IrCu3Al8 (C222) was studied in PBEsol, where its density of states within about 0.4 eV of the Fermi energy equals 0.379 states/eV per atom.
Within PBEsol, a nanosheet of WMoTe3S (remark: doubtful) is found to have a density of states within about 0.4 eV of the Fermi energy of 0.260 states/eV per atom.
Within SCAN, an O dopant on a N site (site 2 of 5) in Ta2W4CN5 (Cm) (O doping level: 20%) is found to have a density of states within about 0.4 eV of the Fermi energy of 0.305 states/eV per atom.
NiB (Cmcm) was studied in LDA, where its density of states within about 0.4 eV of the Fermi energy equals 0.337 states/eV per atom.